When HfCoZn (Cmcm) (+1.5% [100] uniaxial strain) is calculated with HSE12s+SOC, the D(E) averaged from about 0.2 eV below to about 0.2 eV above EF is 0.468 states/eV per atom.